DFT results

Within r²SCAN, the yttrium ruthenium indium carbide Y2RuInC [P4/mmm] is found to have an yttrium 4d density of states at the Fermi energy per eV per yttrium atom of 0.53, a ruthenium 4d density of states at the Fermi energy per eV per ruthenium atom of 0.81, an indium 5s density of states at the Fermi energy per eV per indium atom of 0.053, an indium 5p density of states at the Fermi energy per eV per indium atom of 0.44 and a carbon 2p density of states at the Fermi energy per eV per carbon atom of 0.19. Within r²SCAN, MnCo2 intermetallic [Cmcm] is found to have a manganese 3d density of states at the Fermi energy per eV per manganese atom of 0.25 and a cobalt 3d density of states at the Fermi energy per eV per cobalt atom of 0.42. SrIrAl intermetallic [Pbcm] was studied in r²SCAN, where its strontium 4d density of states at the Fermi energy per eV per strontium atom equals 0.25, its iridium 5d density of states at the Fermi energy per eV per iridium atom equals 0.36 and its aluminum 3p density of states at the Fermi energy per eV per aluminum atom equals 0.36. LaNiGe [I41md] was studied in r²SCAN, where its lanthanum 5d density of states at the Fermi energy per eV per lanthanum atom equals 0.66, its lanthanum 4f density of states at the Fermi energy per eV per lanthanum atom equals 0.088, its nickel 3d density of states at the Fermi energy per eV per nickel atom equals 0.68, its germanium 4s density of states at the Fermi energy per eV per germanium atom equals 0.012 and its germanium 4p density of states at the Fermi energy per eV per germanium atom equals 0.69. Within r²SCAN, the strontium magnesium silicide SrMg3Si3 [Cmcm] is found to have a strontium 4d density of states at the Fermi energy per eV per strontium atom of 0.19 and a silicon 3p density of states at the Fermi energy per eV per silicon atom of 0.11. Within r²SCAN, the zirconium phosphide Zr3P [P42/n] is found to have a zirconium 4d density of states at the Fermi energy per eV per zirconium atom of 0.81 and a phosphorus 3p density of states at the Fermi energy per eV per phosphorus atom of 0.093. the samarium rhodium germanide SmRh6Ge4 [P-6m2] was studied in r²SCAN, where its samarium 5d density of states at the Fermi energy per eV per samarium atom equals 0.33, its rhodium 4d density of states at the Fermi energy per eV per rhodium atom equals 0.43, its germanium 4s density of states at the Fermi energy per eV per germanium atom equals 0.046 and its germanium 4p density of states at the Fermi energy per eV per germanium atom equals 0.14. Within r²SCAN, Y5Au4Zn intermetallic [P4/mmm] is found to have an yttrium 4d density of states at the Fermi energy per eV per yttrium atom of 0.68, a gold 5d density of states at the Fermi energy per eV per gold atom of 0.076 and a zinc 3d density of states at the Fermi energy per eV per zinc atom of 0.012. the copper gold germanide CuAu3Ge [P21/m] was studied in r²SCAN, where its copper 3d density of states at the Fermi energy per eV per copper atom equals 0.096, its gold 5d density of states at the Fermi energy per eV per gold atom equals 0.082, its germanium 4s density of states at the Fermi energy per eV per germanium atom equals 0.067 and its germanium 4p density of states at the Fermi energy per eV per germanium atom equals 0.39. Within r²SCAN, the yttrium cobalt boride Y2CoB6 [Pbam] is found to have an yttrium 4d density of states at the Fermi energy per eV per yttrium atom of 0.25, a cobalt 3d density of states at the Fermi energy per eV per cobalt atom of 0.50 and a boron 2p density of states at the Fermi energy per eV per boron atom of 0.12. the cerium americium vanadium oxide Ce3AmV4O16 [P-4m2] was studied in r²SCAN+U, where its cerium 5d density of states at the Fermi energy per eV per cerium atom equals 0.006, its cerium 4f density of states at the Fermi energy per eV per cerium atom equals 2.16, its americium 6d density of states at the Fermi energy per eV per americium atom equals 0.038, its americium 5f density of states at the Fermi energy per eV per americium atom equals 4.16, its vanadium 3d density of states at the Fermi energy per eV per vanadium atom equals 0.058 and its oxygen 2p density of states at the Fermi energy per eV per oxygen atom equals 0.019. Zn4Ga9Al11 intermetallic [Cmmm] was studied in r²SCAN, where its zinc 3d density of states at the Fermi energy per eV per zinc atom equals 0.015, its gallium 4s density of states at the Fermi energy per eV per gallium atom equals 0.099, its gallium 4p density of states at the Fermi energy per eV per gallium atom equals 0.26 and its aluminum 3p density of states at the Fermi energy per eV per aluminum atom equals 0.22. RuRh5 intermetallic [Cmmm] was studied in r²SCAN, where its ruthenium 4d density of states at the Fermi energy per eV per ruthenium atom equals 1.31 and its rhodium 4d density of states at the Fermi energy per eV per rhodium atom equals 0.99. the scandium manganese aluminum silicide Sc3Mn3Al7Si5 [P63/mmc] was studied in r²SCAN, where its scandium 3d density of states at the Fermi energy per eV per scandium atom equals 0.18, its manganese 3d density of states at the Fermi energy per eV per manganese atom equals 0.30, its aluminum 3p density of states at the Fermi energy per eV per aluminum atom equals 0.083 and its silicon 3p density of states at the Fermi energy per eV per silicon atom equals 0.041. Th2CoNi [P21/m] was studied in r²SCAN, where its thorium 6d density of states at the Fermi energy per eV per thorium atom equals 0.55, its thorium 5f density of states at the Fermi energy per eV per thorium atom equals 0.17, its cobalt 3d density of states at the Fermi energy per eV per cobalt atom equals 0.35 and its nickel 3d density of states at the Fermi energy per eV per nickel atom equals 0.23. the neptunium cobalt germanide NpCoGe2 [Cmcm] was studied in r²SCAN, where its neptunium 6d density of states at the Fermi energy per eV per neptunium atom equals 0.37, its neptunium 5f density of states at the Fermi energy per eV per neptunium atom equals 0.56, its cobalt 3d density of states at the Fermi energy per eV per cobalt atom equals 0.76, its germanium 4s density of states at the Fermi energy per eV per germanium atom equals 0.031 and its germanium 4p density of states at the Fermi energy per eV per germanium atom equals 0.22.